First-principles data

- activated complex through which TiF$_{4}$ and Ga(CH$_{3}$)$_{3}$ exchange ligands in the gas phase to form Ti(CH$_{3}$)F$_{3}$ and Ga(CH$_{3}$)$_{2}$F, singlet PES, step 1/2: ωB97X-D3(BJ) Ti-F bond length (bond that breaks during the reaction) 1.93 angstrom, bond order (Mayer) of the Ti–F bond broken on going from reactants to products 0.52, Ga-C bond length (bond that breaks during the reaction) 2.16 angstrom, bond order (Mayer) of the Ga–C bond broken on going from reactants to products 0.47, r(Ti–C) for the bond made in the reaction 2.32 angstrom, Mayer bond index of the Ti-C bond that the reaction creates 0.66